Computed values

Compound	Space group	Case	Functional	Remark	Computed E_gap [eV]
In3BN2As2	Cm, #8	-	MS2	-	0.00
Nb-Mo-Co compound Nb5Mo4Co	P4/mmm, #123	-	LDA	-	0.00
Np-Al-Ga compound NpAlGa	P6/mmm, #191	(0001)-plane biaxial strain: +3.6%	HISS	-	0.00
Nb3Mo2WC2N4	Cm	-	HSE12s	-	0.00
InSiTe3	P-31m, #162	applied [11-20]–[1-100] shear of +4.5%	LDA+SOC	doubtful: the gap is so narrow that the bands may be crossed or inverted	0.07
Au4In3Sb3 (gold indium antimonide)	P3m1, #156	(0001)-plane biaxial strain: +2%	r²SCAN+D3(BJ)	-	0.00
ZrSn2Se6	P-3m1	-	LDA	-	0.28
CdZn4SeTe4	Cm	-	GLLB-SC	-	0.88